First-principles data

- bare TiN(100) surface, reaction HfCl4 → HfCl3* + Cl* at a full inhibitor layer of acetylacetone (enol) (bound by Hacac → C5H7O2* + ½ H2; 3.4 per nm²), less one molecule per cell,, cell footprint 1.78 nm², gas pressure set to 10 Pa: transition-state theory on r2SCAN+rVV10 (remark: not checked against measurements; from a constrained structure, not a true saddle; the rate leaves out the wait in a deeper state, so may be far too fast; the top may be a constrained point on the way into the layer; with estimated vibrations) log10(k_−1/s⁻¹) for the reverse step at 250 °C -6.2